formula  space group  system  theory  remark  result
ordered Mo₀.₅W₀.₅S₀.₅Se₁.₅  P3m1  -  LDA  -  hole mass (harmonic mean over directions) 0.916 m_e
TiCdO₂Cl₂  Pmm2  -  vdW-DF-cx  doubtful  hole mass (harmonic mean over directions) 1.278 m_e
Ge₂SiN₄  R3m  -  PBE+D3  -  hole mass (harmonic mean over directions) 0.708 m_e
Mo4S7Se  P3m1  at 4 GPa  GFN1-xTB (tight binding)  doubtful: it relaxed to a cell whose proportions differ from the given one's by over 8%  hole mass (harmonic mean over directions) 0.918 m_e
ordered Ge₀.₅Si₀.₅O₂  Cmmm  under uniaxial strain of +3% in the [100] direction  PBEsol  -  hole mass (harmonic mean over directions) 1.325 m_e; energy relative to the unstrained cell 10.63 meV/atom; uniaxial stress, positive in tension 12.89 GPa
PbMgSe2  P3m1  -  LDA  -  hole mass (harmonic mean over directions) 0.806 m_e
HfKAsCl₂  P6̄m2  -  r2SCAN  -  hole mass (harmonic mean over directions) 1.981 m_e
ordered CuIn₀.₅Ga₀.₅O₂  P3̄m1  -  r2SCAN  doubtful  hole mass (harmonic mean over directions) 3.073 m_e
TiRuTe  F-43m  on the lattice of TiFeTe  PBE  -  hole mass (harmonic mean over directions) 0.625 m_e; shear modulus (Hill average) 67.39 GPa; Young's modulus (Hill average) 185.8 GPa; elastic constant C11 345.1 GPa; elastic constant C12 209.1 GPa
ordered Hf₀.₅Ti₀.₅GeO₄  C2/m  (010) biaxial strain, ε = +1%  r2SCAN  -  hole mass (harmonic mean over directions) 1.784 m_e; energy relative to the unstrained cell 2.397 meV/atom; mean in-plane stress, positive in tension 3.954 GPa
Cd₅LiO₃F₅  R3m  (0001) biaxial strain, ε∥ = +1%, ε⊥ = 0  PBEsol  doubtful  hole mass (harmonic mean over directions) 1.727 m_e
ordered Cd₀.₅Zn₀.₅S  P3m1  (101̄0) biaxial strain, ε = -1.2%  r2SCAN  -  hole mass (harmonic mean over directions) 0.582 m_e; energy relative to the unstrained cell 2.510 meV/atom; mean in-plane stress, positive in tension -1.323 GPa
ordered Hf₀.₅Ti₀.₅O₂  Pmmn  under 2 GPa  optB88-vdW  -  hole mass (harmonic mean over directions) 1.157 m_e
ordered PbZr₀.₅Ti₀.₅O₃  P4/mmm  under 12 GPa  mBJ  -  hole mass (harmonic mean over directions) 0.512 m_e
ZrY₂PbO₆  R32  -  PBE  -  hole mass (harmonic mean over directions) 2.722 m_e
Li2PBiO6  R3  -  PBEsol  doubtful  hole mass (harmonic mean over directions) 3.204 m_e
Al₂ScYO₆  R3  -  PBEsol  doubtful  hole mass (harmonic mean over directions) 1.792 m_e
ordered CuGa₀.₅Al₀.₅O₂  P3̄m1  -  PBEsol  doubtful  hole mass (harmonic mean over directions) 7.313 m_e
GeWO₅  I4mm  -  PW91  doubtful  hole mass (harmonic mean over directions) 1.498 m_e
GeBi₂P₂I₂  R3̄m  using the GeBi₂As₂I₂ cell parameters  rev-vdW-DF2  doubtful: the gap is so narrow that the bands may be inverted  hole mass (harmonic mean over directions) 0.049 m_e
Al₆P₄SbAs  Pm  -  LAK  -  hole mass (harmonic mean over directions) 0.334 m_e
CsLiSO  P3m1  -  PBE  -  hole mass (harmonic mean over directions) 5.475 m_e
CdPbS₂  P3m1  -  PBEsol  -  hole mass (harmonic mean over directions) 0.765 m_e
GaCuI₄  I4̄  (001) biaxial strain, ε = +1.5%  PBEsol  -  hole mass (harmonic mean over directions) 0.783 m_e; energy relative to the unstrained cell 0.316 meV/atom; mean in-plane stress, positive in tension 0.112 GPa
AgRb₂Sb  Cmcm  (100) biaxial strain, ε = +0.8%  LDA  doubtful  hole mass (harmonic mean over directions) 1.901 m_e
2H-copper scandium oxide  P6₃/mmc  (0001) biaxial strain, ε∥ = -3%, ε⊥ = 0  GLLB-SC  doubtful  hole mass (harmonic mean over directions) 5.338 m_e
ordered BaZr₀.₅Hf₀.₅O₃  Fm3̄m  -  mBJ  doubtful  hole mass (harmonic mean over directions) 1.481 m_e
Zn₃Cd₃S₅Te  P3m1  -  r2SCAN  -  hole mass (harmonic mean over directions) 0.318 m_e
TaAlPb₂O₆  P4/mmm  -  PBE  -  hole mass (harmonic mean over directions) 0.504 m_e; shear modulus (Hill average) 102.0 GPa; Young's modulus (Hill average) 256.0 GPa; elastic constant C11 326.6 GPa; elastic constant C12 105.9 GPa
LiSbCr₄O₈  Imm2  -  PW91  doubtful  hole mass (harmonic mean over directions) 1.608 m_e
AlGa₄BN₆  P3m1  -  PBEsol  -  hole mass (harmonic mean over directions) 0.601 m_e
In3GaP4  P-43m  -2% biaxial strain in the (001) plane  GLLB-SC  -  hole mass (harmonic mean over directions) 0.214 m_e